First-principles data

CCSD(T)//ωB97X-D3(BJ) predicts that the gas-phase atomization of RhI to Rh + I (remark: not checked against measurements; includes a large, rough spin-orbit shift; a ground state's spin is unsure; an atom's spin-orbit lowering may be too small) has a BDE(0 K) of 2.57 eV.